Computed values

Calculations on the surface reaction CH$_{3}$O_ads → CH$_{3}$_ads + O_ads on NiSi(010) terminated by both Ni and Si atoms (axis convention b < a < c) with harmonic transition-state theory on rev-vdW-DF2 (remark: this method missed its lab check on barriers) yield a log10 of the forward rate constant in s⁻¹ (200 °C) of 0.1, a log10 of the forward rate constant in s⁻¹ (300 °C) of 2.5, a log10 of the forward rate constant in s⁻¹ (400 °C) of 4.2 and a log10 of the backward rate constant in s⁻¹ (300 °C, per site at unit coverages) of -8.3.
With harmonic transition-state theory on RPBE//rev-vdW-DF2, we obtain for the reaction CH3CH2OH* + F* → CH3CH2O* + HF* on W(110) (remark: a lower minimum lies just before the saddle) a log10 of the forward rate constant in s⁻¹ (200 °C, per site at unit coverages) of 8.9, a log10 of the forward rate constant in s⁻¹ (300 °C, per site at unit coverages) of 9.6 and a log10 of the forward rate constant in s⁻¹ (400 °C, per site at unit coverages) of 10.1.
Calculations on the cleavage of the bond to H in SiH$_{2}$N(C(CH$_{3}$)(NCH(CH$_{3}$)$_{2}$))(CH(CH$_{3}$)$_{2}$)* yielding SiHN(C(CH$_{3}$)(NCH(CH$_{3}$)$_{2}$))(CH(CH$_{3}$)$_{2}$)* and one H adatom on the Ni-terminated δ-Ni$_{2}$Si(100) slab (bulk axes b < a < c) with harmonic transition-state theory on rev-vdW-DF2 (remark: this method missed its lab check on barriers) yield a log10 of the forward rate constant in s⁻¹ (200 °C) of 10.4, a log10 of the forward rate constant in s⁻¹ (300 °C) of 10.9, a log10 of the forward rate constant in s⁻¹ (400 °C) of 11.2 and a log10 of the backward rate constant in s⁻¹ (300 °C, per site at unit coverages) of 11.0.
Calculations on the reaction Ru(EtCp)(dmpd)* → Ru(EtCp)* + dmpd* on Ru(10-15) (dmpd: 2,4-dimethylpentadienyl) with harmonic transition-state theory on RPBE//rev-vdW-DF2 (remark: the barrier may be far too high, as the path may not begin at the reactant's lowest pose) yield a log10 of the forward rate constant in s⁻¹ (200 °C) of 4.7, a log10 of the forward rate constant in s⁻¹ (300 °C) of 6.1, a log10 of the forward rate constant in s⁻¹ (400 °C) of 7.1, a log10 of the backward rate constant in s⁻¹ (300 °C, per site at unit coverages) of -11.1 and a log10 of the reaction probability per collision from the gas (300 °C) of 0.0.
With harmonic transition-state theory on RPBE//rev-vdW-DF2, we obtain for the reaction Ir(Me-amd)* + O* → Ir(CH3NC(CH3)NCH2)* + OH* on Ir(111) (Me-amd: N,N'-dimethylacetamidinate) a log10 of the forward rate constant in s⁻¹ (200 °C, per site at unit coverages) of -1.5, a log10 of the forward rate constant in s⁻¹ (300 °C, per site at unit coverages) of 1.0, a log10 of the forward rate constant in s⁻¹ (400 °C, per site at unit coverages) of 2.8 and a log10 of the backward rate constant in s⁻¹ (300 °C, per site at unit coverages) of 6.5.
Calculations on BHN(C(CH$_{3}$)(NCH(CH$_{3}$)$_{2}$))(CH(CH$_{3}$)$_{2}$)* → BN(C(CH$_{3}$)(NCH(CH$_{3}$)$_{2}$))(CH(CH$_{3}$)$_{2}$)* + H* on Co(0001) with harmonic transition-state theory on RPBE//rev-vdW-DF2 yield a log10 of the forward rate constant in s⁻¹ (200 °C) of 1.3, a log10 of the forward rate constant in s⁻¹ (300 °C) of 3.2, a log10 of the forward rate constant in s⁻¹ (400 °C) of 4.6 and a log10 of the backward rate constant in s⁻¹ (300 °C, per site at unit coverages) of 0.1.
With harmonic transition-state theory on rev-vdW-DF2, we obtain for the elementary step Al(acac)(CH$_{3}$CH(CH$_{2}$)CH$_{3}$)2* → Al(CH$_{3}$CH(CH$_{2}$)CH$_{3}$)2* + acac* over IrAl(110) with mixed Al/Ir termination (acac: acetylacetonate) (remark: this method missed its lab check on barriers; an earlier saddle may be higher; no saddle, and the path may rise further) a log10 of the forward rate constant in s⁻¹ (200 °C) of 8.7, a log10 of the forward rate constant in s⁻¹ (300 °C) of 9.4, a log10 of the forward rate constant in s⁻¹ (400 °C) of 9.9, a log10 of the backward rate constant in s⁻¹ (300 °C, per site at unit coverages) of 9.1 and a log10 of the reaction probability per collision from the gas (300 °C) of 0.0.
With harmonic transition-state theory on rev-vdW-DF2, we obtain for the decomposition of adsorbed CH$_{2}$C(C)NH$_{2}$ to adsorbed CH$_{2}$CC and NH$_{2}$ over the Mo/N-terminated (001) surface of β-Mo$_{2}$N (remark: this method missed its lab check on barriers; the program warned about an electronic state) a log10 of the forward rate constant in s⁻¹ (200 °C) of 3.4, a log10 of the forward rate constant in s⁻¹ (300 °C) of 5.3, a log10 of the forward rate constant in s⁻¹ (400 °C) of 6.6 and a log10 of the backward rate constant in s⁻¹ (300 °C, per site at unit coverages) of 1.1.
With harmonic transition-state theory on r2SCAN+rVV10//rev-vdW-DF2, we obtain for SiCl$_{2}$(ads) → SiCl(ads) + Cl(ads) on the Ni(111) surface (remark: the same calculation in rev-vdW-DF2 missed its lab check on barriers) a log10 of the forward rate constant in s⁻¹ (200 °C) of 10.9, a log10 of the forward rate constant in s⁻¹ (300 °C) of 11.1, a log10 of the forward rate constant in s⁻¹ (400 °C) of 11.3, a log10 of the backward rate constant in s⁻¹ (300 °C, per site at unit coverages) of 5.8 and a log10 of the reaction probability per collision from the gas (300 °C) of 0.0.
Calculations on surface decomposition of SiH$_{3}$F* to SiH$_{2}$F* + H* on the Si termination of tetragonal-phase MoSi$_{2}$(112) with harmonic transition-state theory on optB88-vdW//rev-vdW-DF2 (remark: the same calculation in rev-vdW-DF2 missed its lab check on barriers) yield a log10 of the forward rate constant in s⁻¹ (200 °C) of 8.1, a log10 of the forward rate constant in s⁻¹ (300 °C) of 8.7, a log10 of the forward rate constant in s⁻¹ (400 °C) of 9.1, a log10 of the backward rate constant in s⁻¹ (300 °C, per site at unit coverages) of 0.6 and a log10 of the reaction probability per collision from the gas (300 °C) of -3.5.
With harmonic transition-state theory on RPBE//rev-vdW-DF2, we obtain for the reaction Mo(CH2CHCH2)Cp(CO)2* → Mo(CH2CHCH2)Cp(CO)* + CO* on Mo(110) precovered with 11.4 H per nm² (simulation cell of 1.75 nm² in the surface plane) (remark: an adsorbed state may be short-lived; no saddle, as the path falls straight to the products; may be too fast, as any rise to the separated fragments isn't counted) a log10 of the forward rate constant in s⁻¹ (200 °C) of 13.0, a log10 of the forward rate constant in s⁻¹ (300 °C) of 13.1 and a log10 of the forward rate constant in s⁻¹ (400 °C) of 13.1.
Calculations on dissociation of adsorbed CH$_{2}$NH$_{2}$ into adsorbed CHNH$_{2}$ and an adsorbed H atom on Si-terminated MnP-type RhSi(011) (axes b < a < c) with harmonic transition-state theory on r2SCAN+rVV10//rev-vdW-DF2 (remark: the same calculation in rev-vdW-DF2 missed its lab check on barriers) yield a log10 of the forward rate constant in s⁻¹ (200 °C) of 5.9, a log10 of the forward rate constant in s⁻¹ (300 °C) of 7.2, a log10 of the forward rate constant in s⁻¹ (400 °C) of 8.2 and a log10 of the backward rate constant in s⁻¹ (300 °C, per site at unit coverages) of 9.3.
With harmonic transition-state theory on RPBE//rev-vdW-DF2, we obtain for the reaction Rh(acac)(CO)2* → Rh(CH3C(O)CHC(CH2)O)(CO)2* + H* on Rh(111) precovered with 10.2 H per nm² (1.57 nm² cell, acac: acetylacetonate) (remark: may be too fast, as any rise to the separated fragments isn't counted) a log10 of the forward rate constant in s⁻¹ (200 °C) of 6.4, a log10 of the forward rate constant in s⁻¹ (300 °C) of 7.4, a log10 of the forward rate constant in s⁻¹ (400 °C) of 8.2 and a log10 of the reaction probability per collision from the gas (300 °C, if the layer doesn't block it) of -8.8.
Calculations on the reaction AlH(Cp)* → AlH* + (Cp)* on Al/Rh-terminated RhAl(110) with harmonic transition-state theory on RPBE//rev-vdW-DF2 yield a log10 of the forward rate constant in s⁻¹ (200 °C) of 11.4, a log10 of the forward rate constant in s⁻¹ (300 °C) of 11.8, a log10 of the forward rate constant in s⁻¹ (400 °C) of 12.0 and a log10 of the backward rate constant in s⁻¹ (300 °C, per site at unit coverages) of 10.0.
Calculations on SiF$_{4}$* → SiF$_{3}$* + F* on the Si-terminated NbSi$_{2}$(10$\bar{1}$2) surface with harmonic transition-state theory on r2SCAN+rVV10//rev-vdW-DF2 (remark: the same calculation in rev-vdW-DF2 missed its lab check on barriers) yield a log10 of the forward rate constant in s⁻¹ (200 °C) of 4.7, a log10 of the forward rate constant in s⁻¹ (300 °C) of 5.9, a log10 of the forward rate constant in s⁻¹ (400 °C) of 6.7, a log10 of the backward rate constant in s⁻¹ (300 °C, per site at unit coverages) of 3.9 and a log10 of the reaction probability per collision from the gas (300 °C) of -6.9.
With harmonic transition-state theory on r2SCAN+rVV10//rev-vdW-DF2, we obtain for the reaction CoH(tmeda)Cl* → Co(tmeda)Cl* + H* on Al/Co-terminated CoAl(110) (tmeda: tetramethylethylenediamine) (remark: the same calculation in rev-vdW-DF2 missed its lab check on barriers; the energy of spin polarization is rev-vdW-DF2's; the program warned about an electronic state; may be too high, as its change with spin is borrowed; the slab's lower magnetic state isn't used) a log10 of the forward rate constant in s⁻¹ (200 °C) of 10.5, a log10 of the forward rate constant in s⁻¹ (300 °C) of 10.9 and a log10 of the forward rate constant in s⁻¹ (400 °C) of 11.2.